Computed values

| compound | symmetry | functional | calculated band gap [eV] |
|---|---|---|---|
| bismuth platinum sulfide (BiPtS3) | #143 | r2SCAN+rVV10 | 0.0 |
| magnesium scandium tantalum sulfide (MgSc2TaS6) | #6 | r2SCAN+rVV10 | 0.0 |
| C15H7N5Se | P21 | DFT-HSE06 | 1.1 |
| Ca2CuTaO6 | P21/c | DFT-HSE06 | 2.5 |